transition-state theory on rev-vdW-DF2 predicts that an adsorbed B monomer on the clean (001) surface of beta-Mo₂N (remark: the same calculation in r2SCAN+rVV10 missed its lab check on barriers) has a k_hop per path along the easiest direction (T = 25 °C) of 1e-29 s⁻¹, a k_hop per path along the easiest direction (T = 100 °C) of 3e-21 s⁻¹, a k_hop per path along the easiest direction (T = 250 °C) of 1.3e-11 s⁻¹ and a k_hop per path along the easiest direction (T = 400 °C) of 3.1e-06 s⁻¹.
transition-state theory on PBEsol predicts that a single Re atom adsorbed on monolayer 1T-ZrS₂ (remark: the same calculation in r2SCAN+rVV10 missed its lab check on barriers; the prefactor is assumed, and may be tenfold off) has a k_hop per path along the easiest direction (T = 25 °C) of 0.53 s⁻¹, a k_hop per path along the easiest direction (T = 100 °C) of 280 s⁻¹, a k_hop per path along the easiest direction (T = 250 °C) of 390000 s⁻¹ and a k_hop per path along the easiest direction (T = 400 °C) of 2.3e+07 s⁻¹.
transition-state theory on r²SCAN+rVV10 gives W₁ on 1.5% biaxially strained (tensile) graphene (remark: this method missed its lab check on barriers; functionals disagree on its spin; the prefactor is assumed, and may be tenfold off; only a scale, as the barrier is under 3 kT) a k_hop per path along the easiest direction (T = 25 °C) of 3.9e+12 s⁻¹, a k_hop per path along the easiest direction (T = 100 °C) of 5.4e+12 s⁻¹, a k_hop per path along the easiest direction (T = 250 °C) of 8.4e+12 s⁻¹ and a k_hop per path along the easiest direction (T = 400 °C) of 1.1e+13 s⁻¹.
transition-state theory on r²SCAN+rVV10 predicts that isolated Au(ads) on biaxially strained Mo(110) (ε = −3%, compressive) (remark: not checked against measurements) has a k_hop per path along the easiest direction (T = 25 °C) of 4e+07 s⁻¹, a k_hop per path along the easiest direction (T = 100 °C) of 2.6e+08 s⁻¹, a k_hop per path along the easiest direction (T = 250 °C) of 2.2e+09 s⁻¹ and a k_hop per path along the easiest direction (T = 400 °C) of 7.3e+09 s⁻¹.
transition-state theory on RPBE with r²SCAN+rVV10's prefactor gives a single Ru adatom on Au(111) under 3% of biaxial compression (remark: not checked against measurements) a k_hop per path along the easiest direction (T = 25 °C) of 2.2e+10 s⁻¹ and a k_hop per path along the easiest direction (T = 100 °C) of 6e+10 s⁻¹.
transition-state theory on RPBE with r²SCAN+rVV10's prefactor gives a single S atom adsorbed on Ta(110) (remark: the same calculation in r2SCAN+rVV10 missed its lab check on barriers) a k_hop per path along the easiest direction (T = 25 °C) of 76 s⁻¹, a k_hop per path along the easiest direction (T = 100 °C) of 10000 s⁻¹, a k_hop per path along the easiest direction (T = 250 °C) of 2.9e+06 s⁻¹ and a k_hop per path along the easiest direction (T = 400 °C) of 6.5e+07 s⁻¹.
transition-state theory on rev-vdW-DF2 with r²SCAN+rVV10's prefactor gives a single Ti adatom on clean InP(110) (remark: the same calculation in r2SCAN+rVV10 missed its lab check on barriers; the adatom is metastable, as it's lower once it enters or rearranges the surface; it lies within the top layers, so is no ordinary adatom; assumes that the spin changes freely along the path) a k_hop per path along the easiest direction (T = 25 °C) of 3.3e-11 s⁻¹, a k_hop per path along the easiest direction (T = 100 °C) of 1.7e-06 s⁻¹, a k_hop per path along the easiest direction (T = 250 °C) of 0.42 s⁻¹ and a k_hop per path along the easiest direction (T = 400 °C) of 400 s⁻¹.
transition-state theory on PBEsol predicts that a single Sn adatom on Pd(100) (remark: the same calculation in r2SCAN+rVV10 missed its lab check on barriers) has a k_hop per path along the easiest direction (T = 25 °C) of 0.0010 s⁻¹, a k_hop per path along the easiest direction (T = 100 °C) of 1.3 s⁻¹, a k_hop per path along the easiest direction (T = 250 °C) of 4600 s⁻¹ and a k_hop per path along the easiest direction (T = 400 °C) of 430000 s⁻¹.